DFT results

At the HSE06 level, intermetallic MoPd (Pmma) (+4.5% (100) biaxial strain) shows a D(E) averaged from about 0.2 eV below to about 0.2 eV above E$_{F}$ of 0.538 states/eV per atom and an average Fermi velocity of 5.511 10⁵ m/s.
At the PBEsol level, CuZnGa2 (Cmcm) (-2% biaxial strain in the (010) plane) shows a D(E) averaged from about 0.2 eV below to about 0.2 eV above E$_{F}$ of 0.264 states/eV per atom, a strain energy E$_{s}$ of 5.883 meV atom⁻¹ and a mean in-plane normal stress in the tension-positive convention of -2.679 GPa.
At the rMS-RPBEl level, Ti$_{3}$SSe$_{2}$Te$_{3}$ (P3m1) (same cell size and shape as Hf$_{3}$SSe$_{2}$Te$_{3}$) shows a D(E) averaged from about 0.2 eV below to about 0.2 eV above E$_{F}$ of 0.349 states/eV per atom.
According to WC, intermetallic MgCoSn (P4/nmm) has a D(E) averaged from about 0.2 eV below to about 0.2 eV above E$_{F}$ of 0.740 states/eV per atom and a maximum atom-resolved spin moment of 0.000 Bohr magnetons.
At the PBEsol level, Ga$_{5}$N$_{3}$P$_{2}$ (R3m) (+3% (0001) biaxial strain) shows a D(E) averaged from about 0.2 eV below to about 0.2 eV above E$_{F}$ of 0.048 states/eV per atom, a strain energy E$_{s}$ of 19.09 meV atom⁻¹ and a mean in-plane normal stress in the tension-positive convention of 6.730 GPa.
At the HSE06 level, LaPd6Bi (P4/mmm) shows a D(E) averaged from about 0.2 eV below to about 0.2 eV above E$_{F}$ of 0.239 states/eV per atom.
According to HSE06, intermetallic MgZnInAl$_{2}$ (I4mm) has a D(E) averaged from about 0.2 eV below to about 0.2 eV above E$_{F}$ of 0.223 states/eV per atom.
According to SCAN, V2CSb (P63/mmc) has a D(E) averaged from about 0.2 eV below to about 0.2 eV above E$_{F}$ of 0.906 states/eV per atom.